Mg3In3Ga2 (No. 12) by r²SCAN => lightness in the CIE L*a*b* color space 95, color coordinate a* 1, CIELAB b* 0.00, C*ab 1
Ba2MgS2Br2 (No. 139) by r2SCAN + spin-orbit coupling => valence-band spin-splitting energy 0.00 meV, VB spin-splitting coefficient α 0.00 eV Å, conduction-band spin splitting 0.00 meV, conduction-band spin-splitting constant α 0.00 eV Å
Rb2KScF6 (No. 87) by r²SCAN => electron effective mass m* 0.54 m_0
Sc2VInN (No. 123) by r²SCAN => n(Sc 3d) per atom summed over filled states 1.8, barycentre of the filled part of the Sc 3d band referenced to the Fermi energy -2.32 eV, n(V 3d) per atom summed over filled states 3.7, barycentre of the filled part of the V 3d band referenced to the Fermi energy -1.52 eV, n(In 5s) per atom summed over filled states 1.2, barycentre of the filled part of the In 5s band referenced to the Fermi energy -6.30 eV
Rb2NaAl3F12 (No. 166) by r²SCAN => formation energy per atom -3.65 eV per atom
Rb2TlBi (No. 11) by HSE => theoretical band-gap energy 0.57 eV
AcUPu2O8 (No. 47) by r²SCAN => U atomic magnetic moment μ(U) 0.76 μ_B, Pu atomic magnetic moment μ(Pu) 3.73 μ_B
SrAg6Ga4 (No. 187) by r²SCAN => free-carrier plasma energy without interband screening 5.56 eV, lowest bare plasma energy over all polarisations 5.08 eV, lowest bulk plasmon energy 10.04 eV, plasmonic figure of merit −ε′/ε″ at 633 nm 1.2, percentage of solar radiation absorbed by an opaque slab 24 %, luminous transmittance of a 10 nm thick film 30 %
Ag3Mg(AsO4)2 (No. 1) by r²SCAN => electron effective mass m* 3.90 m_0
RbZn(HSeO3)2Br (No. 13) by r²SCAN => B/G ratio 1.91, longitudinal sound velocity vL 3.45 km s⁻¹, transverse elastic wave velocity vt 1.91 km s⁻¹, average speed of sound 2.13 km s⁻¹, T_Debye 250 K, minimum lattice thermal conductivity κ_min 0.63 W/(m·K)
Sb2Te2S (No. 166) by r2SCAN+rVV10 shifted to the HSE06 gap => index of refraction at 589 nm for light polarized perpendicular to the c-axis 5.80, n (E ∥ c, λ = 589 nm) 5.93
Sc5GeS4 (No. 87) by r²SCAN => lightness in the CIE L*a*b* color space 63, color coordinate a* -6, CIELAB b* -3, C*ab 6